Calculated properties

At the RPBE level, a Si dangling bond (backed by three Si) near the interface of HfO2 on Si(001) (0.7 Å into the Si from interface 2, the lower (001) face of Si against HfO2, total charge 0, reaction: Si-F + H2O → Si-OH + HF) (remark: one path at one site in one model; an end point may not be fully relaxed; more than one step, with one saddle converged; not checked against measurements) shows a transition-state energy relative to the isolated neutral passivated site and gas-phase H$_2$O of 0.88 eV.